Relaxed structures from a DFT study of Sn on Ga's site next to a vacancy of As in GaAs (F-43m)

They can include metastable forms and reference structures, such as a clean host or a free molecule. Learned potentials proposed many of the starting structures, and made any amorphous part.

A periodic cell (As107Ga107Sn), relaxed in HSE06:
215
Lattice="0 0 -17.0037 17.0042 0 0 0 -17.0043 0" pbc="T T T"
Ga 8.484 -14.218 -16.961
Ga 0.074 -11.404 -17
Ga 5.64 -11.3 -16.973
Ga 2.826 -8.491 -16.996
Ga 0.006 -0.005 -16.999
Ga 3.081 -14.313 -16.872
As 6.918 -15.617 -15.73
As 4.132 -1.34 -15.663
As 1.392 -15.577 -15.564
As 12.749 -15.585 -15.591
As 9.907 -12.756 -15.591
As 15.587 -12.753 -15.588
As 1.416 -9.915 -15.581
As 7.094 -9.906 -15.58
As 12.742 -9.921 -15.589
As 4.249 -7.075 -15.589
As 9.911 -7.065 -15.593
As 15.568 -7.092 -15.585
As 1.382 -4.279 -15.575
As 7.067 -4.216 -15.623
As 12.738 -4.239 -15.592
As 9.882 -1.396 -15.609
As 15.584 -1.417 -15.587
As 4.273 -12.687 -15.504
Ga 8.417 -16.956 -14.263
Ga 5.66 -2.747 -14.257
Ga 14.165 -17.002 -14.173
Ga 5.714 -14.16 -14.179
Ga 11.33 -14.169 -14.173
Ga 16.985 -14.159 -14.154
Ga 8.503 -11.336 -14.163
Ga 14.168 -11.333 -14.174
Ga 5.664 -8.49 -14.17
Ga 11.328 -8.491 -14.177
Ga 16.995 -8.501 -14.17
Ga 2.827 -5.667 -14.168
Ga 14.152 -5.664 -14.174
Ga 8.484 -5.637 -14.191
Ga 11.308 -2.814 -14.19
Ga 16.986 -2.84 -14.164
Ga 2.822 -11.298 -14.131
Ga 2.765 -0.001 -14.138
As 4.242 -15.574 -12.778
As 9.881 -15.587 -12.795
As 12.751 -12.753 -12.756
As 9.918 -9.91 -12.756
As 7.081 -7.063 -12.767
As 12.743 -7.082 -12.753
As 4.245 -4.193 -12.811
As 9.907 -4.238 -12.766
As 7.067 -1.382 -12.788
As 12.738 -1.412 -12.765
As 15.572 -15.587 -12.743
As 1.409 -12.746 -12.743
As 7.097 -12.747 -12.735
As 4.255 -9.895 -12.732
As 15.582 -9.92 -12.749
As 1.412 -7.086 -12.749
As 15.569 -4.254 -12.75
As 1.382 -1.429 -12.725
Ga 5.647 -16.989 -11.356
Ga 11.316 -16.993 -11.361
Ga 5.656 -5.628 -11.376
Ga 8.484 -2.813 -11.368
Ga 16.982 -17.002 -11.32
Ga 2.834 -14.174 -11.344
Ga 8.514 -14.168 -11.336
Ga 14.16 -14.168 -11.326
Ga 5.669 -11.332 -11.333
Ga 11.338 -11.33 -11.339
Ga 16.997 -11.338 -11.325
Ga 2.83 -8.495 -11.322
Ga 8.497 -8.488 -11.347
Ga 14.166 -8.5 -11.336
Ga 11.324 -5.659 -11.345
Ga 16.996 -5.669 -11.335
Ga 2.827 -2.836 -11.337
Ga 14.152 -2.83 -11.34
As 1.412 -15.585 -9.921
As 7.083 -15.586 -9.932
As 12.747 -15.595 -9.915
As 4.247 -12.752 -9.923
As 9.931 -12.753 -9.916
As 15.585 -12.759 -9.906
As 1.415 -9.924 -9.909
As 7.088 -9.911 -9.924
As 12.755 -9.92 -9.915
As 4.255 -7.062 -9.942
As 9.916 -7.08 -9.924
As 15.585 -7.089 -9.915
As 1.413 -4.255 -9.918
As 12.744 -4.251 -9.922
As 7.081 -4.237 -9.941
As 4.249 -1.415 -9.93
As 9.91 -1.411 -9.939
As 15.568 -1.419 -9.912
Ga 14.178 -17.001 -8.477
Ga 0.001 -14.178 -8.488
Ga 5.669 -14.17 -8.518
Ga 11.348 -14.166 -8.494
Ga 2.831 -11.35 -8.494
Ga 8.513 -11.327 -8.511
Ga 14.171 -11.339 -8.493
Ga 5.671 -8.485 -8.52
Ga 11.337 -8.498 -8.506
Ga 17.001 -8.51 -8.494
Ga 2.83 -5.681 -8.509
Ga 8.497 -5.658 -8.517
Ga 14.166 -5.669 -8.504
Ga 5.665 -2.834 -8.514
Ga 11.328 -2.827 -8.513
Ga 16.995 -2.834 -8.503
Ga 2.826 -0.008 -8.513
Ga 8.497 -0.001 -8.517
As 4.252 -15.591 -7.105
As 9.921 -15.594 -7.093
As 1.426 -12.773 -7.063
As 12.772 -12.765 -7.066
As 7.086 -12.749 -7.099
As 4.245 -9.904 -7.101
As 9.929 -9.921 -7.084
As 15.594 -9.932 -7.072
As 1.416 -7.096 -7.08
As 7.088 -7.081 -7.094
As 12.755 -7.089 -7.084
As 4.255 -4.272 -7.109
As 15.583 -4.255 -7.085
As 9.918 -4.249 -7.094
As 1.417 -1.423 -7.089
As 7.094 -1.424 -7.099
As 12.742 -1.415 -7.083
As 15.627 -15.606 -7.044
Ga 2.827 -14.229 -5.654
Ga 8.516 -14.158 -5.692
Ga 0.006 -11.354 -5.651
Ga 5.684 -11.304 -5.7
Ga 11.348 -11.34 -5.664
Ga 2.832 -8.51 -5.654
Ga 8.513 -8.494 -5.678
Ga 14.172 -8.512 -5.665
Ga 5.669 -5.672 -5.673
Ga 11.339 -5.665 -5.675
Ga 16.997 -5.679 -5.667
Ga 2.822 -2.873 -5.705
Ga 8.503 -2.841 -5.668
Ga 14.168 -2.83 -5.672
Ga 5.64 -0.031 -5.705
Ga 11.332 0 -5.657
Ga 14.202 -14.181 -5.645
Ga 0.074 -0.004 -5.601
As 7.103 -15.64 -4.279
As 4.22 -12.725 -4.28
As 7.086 -9.905 -4.256
As 4.247 -7.081 -4.252
As 9.932 -7.089 -4.252
As 1.409 -4.261 -4.258
As 7.097 -4.27 -4.258
As 12.751 -4.249 -4.252
As 4.274 -1.5 -4.317
As 15.587 -1.416 -4.252
As 12.756 -15.589 -4.246
As 9.919 -12.756 -4.248
As 15.64 -12.791 -4.214
As 1.426 -9.942 -4.231
As 12.772 -9.938 -4.24
As 15.585 -7.098 -4.245
As 9.908 -1.414 -4.249
As 1.563 -15.667 -4.122
Ga 5.93 -13.916 -3.09
Ga 0.091 -14.209 -2.796
Ga 11.336 -14.177 -2.827
Ga 2.827 -11.351 -2.775
Ga 14.202 -11.36 -2.824
Ga 8.516 -11.312 -2.847
Ga 0.002 -8.516 -2.826
Ga 5.669 -8.487 -2.835
Ga 11.349 -8.511 -2.838
Ga 2.834 -5.661 -2.83
Ga 8.515 -5.669 -2.837
Ga 14.16 -5.678 -2.836
Ga 5.716 -2.826 -2.844
Ga 11.33 -2.831 -2.836
Ga 16.986 -2.849 -2.845
Ga 8.484 -0.045 -2.786
Ga 14.177 0 -2.827
Ga 3.082 -0.132 -2.691
As 9.907 -15.585 -1.42
As 15.601 -15.59 -1.414
As 12.756 -12.759 -1.416
As 7.103 -12.725 -1.365
As 15.627 -9.96 -1.399
As 4.251 -9.899 -1.414
As 9.921 -9.912 -1.41
As 1.412 -7.084 -1.419
As 7.083 -7.072 -1.418
As 12.748 -7.089 -1.41
As 15.573 -4.26 -1.418
As 4.242 -4.226 -1.431
As 9.882 -4.211 -1.418
As 1.394 -1.439 -1.427
As 12.749 -1.413 -1.419
As 6.919 -1.276 -1.386
As 1.563 -12.882 -1.337
Sn 4.75 -16.487 -0.514
Ga 8.418 -2.743 -0.05
Ga 11.327 -17 -0.005
Ga 14.177 -14.177 -0.001
Ga 11.332 -11.347 -0.001
Ga 8.497 -8.487 0.001
Ga 14.178 -8.527 -0.004
Ga 16.982 -5.684 -0.002
Ga 5.647 -5.649 -0.016
Ga 11.316 -5.644 -0.012
Ga 2.766 -2.865 0.001
Ga 14.165 -2.831 -0.003

A periodic cell (As107Ga107Sn, charge -1, net moment 1 μB), relaxed in HSE06:
215
Lattice="0 0 -17.0037 17.0042 0 0 0 -17.0043 0" pbc="T T T"
Ga 8.47 -14.169 -16.986
Ga 5.707 -11.293 -16.965
Ga 8.518 -8.486 -17.001
Ga 2.811 -2.864 -16.989
Ga 8.51 -2.853 -16.988
As 1.642 -15.516 -15.82
As 7.054 -15.621 -15.619
As 12.756 -15.587 -15.594
As 4.278 -12.757 -15.633
As 9.914 -12.756 -15.586
As 15.611 -12.766 -15.606
As 1.422 -9.921 -15.595
As 7.111 -9.876 -15.561
As 12.758 -9.934 -15.589
As 4.25 -7.087 -15.585
As 9.94 -7.077 -15.583
As 15.579 -7.097 -15.588
As 1.398 -4.276 -15.578
As 7.092 -4.272 -15.58
As 12.767 -4.236 -15.59
As 4.241 -1.478 -15.57
As 9.92 -1.418 -15.586
As 15.618 -1.389 -15.604
Ga 0.129 -14.194 -14.302
Ga 2.833 -16.986 -14.24
Ga 8.485 -17.002 -14.187
Ga 14.19 -16.997 -14.181
Ga 5.686 -14.169 -14.203
Ga 11.334 -14.175 -14.174
Ga 2.848 -11.357 -14.205
Ga 14.186 -11.356 -14.178
Ga 8.507 -11.334 -14.165
Ga 0.004 -8.509 -14.175
Ga 5.672 -8.486 -14.154
Ga 11.346 -8.51 -14.17
Ga 2.833 -5.675 -14.165
Ga 8.513 -5.673 -14.159
Ga 14.173 -5.665 -14.174
Ga 5.684 -2.853 -14.163
Ga 0.001 -2.824 -14.176
Ga 11.344 -2.825 -14.169
As 4.256 -15.589 -12.785
As 9.914 -15.592 -12.759
As 15.651 -15.568 -12.821
As 1.435 -12.768 -12.782
As 7.086 -12.756 -12.758
As 12.757 -12.761 -12.758
As 4.254 -9.932 -12.767
As 15.59 -9.927 -12.759
As 1.415 -7.093 -12.751
As 12.756 -7.084 -12.755
As 15.588 -4.245 -12.757
As 1.423 -1.391 -12.782
As 7.086 -1.418 -12.752
As 12.763 -1.404 -12.755
As 9.926 -9.921 -12.746
As 7.09 -7.077 -12.733
As 4.251 -4.257 -12.747
As 9.924 -4.242 -12.748
Ga 0.005 -16.996 -11.355
Ga 2.846 -14.183 -11.354
Ga 14.198 -14.179 -11.367
Ga 0.006 -11.357 -11.357
Ga 2.836 -2.812 -11.355
Ga 5.662 -16.996 -11.347
Ga 11.338 -16.997 -11.334
Ga 8.498 -14.175 -11.339
Ga 5.668 -11.346 -11.34
Ga 11.34 -11.346 -11.333
Ga 2.835 -8.518 -11.343
Ga 8.502 -8.51 -11.326
Ga 14.173 -8.506 -11.341
Ga 0.001 -5.663 -11.341
Ga 5.666 -5.661 -11.319
Ga 11.337 -5.668 -11.335
Ga 8.503 -2.825 -11.328
Ga 14.172 -2.828 -11.338
As 1.42 -15.587 -9.926
As 7.078 -15.587 -9.917
As 12.755 -15.579 -9.917
As 4.249 -12.762 -9.922
As 9.914 -12.761 -9.915
As 15.59 -12.761 -9.928
As 1.415 -9.935 -9.929
As 7.083 -9.934 -9.914
As 12.751 -9.92 -9.921
As 4.248 -7.095 -9.922
As 9.918 -7.084 -9.916
As 15.586 -7.083 -9.925
As 1.417 -4.233 -9.934
As 7.082 -4.236 -9.905
As 12.752 -4.246 -9.92
As 4.249 -1.407 -9.921
As 9.917 -1.404 -9.909
As 15.588 -1.404 -9.928
Ga 2.837 -16.996 -8.494
Ga 8.491 -16.997 -8.483
Ga 14.174 -16.997 -8.499
Ga 0.001 -14.175 -8.503
Ga 5.654 -14.18 -8.489
Ga 11.306 -14.179 -8.475
Ga 8.494 -11.356 -8.487
Ga 2.83 -11.349 -8.502
Ga 14.163 -11.346 -8.509
Ga 5.662 -8.515 -8.504
Ga 11.331 -8.506 -8.5
Ga 17.001 -8.51 -8.515
Ga 2.831 -5.659 -8.52
Ga 8.499 -5.665 -8.499
Ga 14.168 -5.666 -8.504
Ga 0.001 -2.821 -8.506
Ga 5.664 -2.812 -8.486
Ga 11.335 -2.828 -8.501
As 4.243 -15.588 -7.061
As 15.599 -15.592 -7.074
As 1.411 -12.76 -7.083
As 7.066 -12.765 -7.062
As 12.744 -12.761 -7.083
As 4.241 -9.924 -7.085
As 9.913 -9.927 -7.083
As 15.576 -9.921 -7.096
As 1.408 -7.074 -7.108
As 7.084 -7.097 -7.093
As 12.747 -7.083 -7.087
As 4.248 -4.253 -7.091
As 9.915 -4.245 -7.084
As 15.581 -4.24 -7.092
As 1.419 -1.414 -7.08
As 7.068 -1.389 -7.054
As 12.745 -1.404 -7.084
As 9.851 -15.568 -7.022
Ga 11.317 -16.996 -5.664
Ga 14.169 -14.175 -5.668
Ga 11.315 -11.357 -5.662
Ga 5.654 -11.341 -5.653
Ga 16.995 -11.335 -5.677
Ga 2.827 -8.484 -5.689
Ga 8.497 -8.509 -5.665
Ga 14.157 -8.51 -5.672
Ga 5.666 -5.679 -5.681
Ga 11.331 -5.663 -5.667
Ga 16.994 -5.668 -5.679
Ga 2.831 -2.838 -5.662
Ga 8.496 -2.824 -5.667
Ga 14.167 -2.821 -5.668
Ga 0.031 -16.993 -5.637
Ga 5.656 -16.983 -5.597
Ga 2.817 -14.17 -5.641
Ga 8.37 -14.194 -5.539
As 15.59 -12.76 -4.258
As 1.384 -9.871 -4.285
As 12.743 -9.935 -4.253
As 4.248 -7.086 -4.258
As 9.922 -7.093 -4.253
As 15.564 -7.074 -4.261
As 1.41 -4.263 -4.258
As 7.094 -4.276 -4.27
As 12.738 -4.233 -4.252
As 1.477 -15.622 -4.191
As 12.747 -15.587 -4.248
As 9.89 -12.768 -4.233
As 4.215 -12.73 -4.238
As 7.077 -9.92 -4.247
As 4.243 -1.435 -4.232
As 9.89 -1.391 -4.245
As 15.593 -1.414 -4.249
As 6.852 -15.516 -4.026
Ga 0.028 -14.17 -2.851
Ga 2.787 -11.286 -2.881
Ga 5.683 -2.864 -2.857
Ga 8.432 -16.986 -2.836
Ga 14.178 -16.996 -2.832
Ga 11.318 -14.183 -2.822
Ga 8.467 -11.357 -2.821
Ga 14.171 -11.349 -2.838
Ga 5.658 -8.505 -2.829
Ga 11.329 -8.518 -2.833
Ga 16.983 -8.484 -2.842
Ga 2.833 -5.671 -2.835
Ga 8.507 -5.675 -2.835
Ga 14.152 -5.659 -2.837
Ga 0.006 -2.838 -2.838
Ga 11.317 -2.812 -2.833
Ga 2.992 -16.957 -2.675
Ga 5.199 -14.117 -2.419
As 1.43 -12.73 -1.453
As 9.887 -15.589 -1.413
As 15.611 -15.588 -1.425
As 7.039 -12.757 -1.391
As 12.75 -12.762 -1.419
As 4.248 -9.926 -1.42
As 9.906 -9.931 -1.414
As 15.588 -9.924 -1.427
As 1.41 -7.086 -1.42
As 7.087 -7.087 -1.419
As 12.751 -7.095 -1.42
As 4.249 -4.258 -1.419
As 9.926 -4.257 -1.418
As 15.581 -4.253 -1.42
As 7.103 -1.478 -1.427
As 1.435 -1.435 -1.425
As 12.751 -1.407 -1.419
Ga 3.249 -14.117 -0.471
Sn 5.295 -16.81 -0.373
Ga 0.071 -16.983 -0.012
Ga 11.325 -16.996 -0.007
Ga 14.183 -14.18 -0.014
Ga 0.015 -11.341 -0.015
Ga 11.332 -11.346 -0.001
Ga 2.839 -8.505 -0.01
Ga 14.169 -8.515 -0.006
Ga 5.665 -5.673 -0.003
Ga 11.353 -5.661 -0.002
Ga 16.991 -5.679 -0.002
Ga 14.187 -2.812 -0.004
